First-principles data

LiGaO₂ (P4₁2₁2) by HSE06@PBE → theoretical band gap 5.04 eV [measured: LiGaO2 (Pna21): band gap 5.2 eV]
SiSn (P3m1) by PET-MAD-S 1.6 (machine-learned potential) → G_VRH 30.81 GPa, modulus of elasticity (Hill average) 78.34 GPa, elastic tensor component C11 104.7 GPa, elastic tensor component C12 39.21 GPa, elastic tensor component C13 29.39 GPa, elastic tensor component C33 109.1 GPa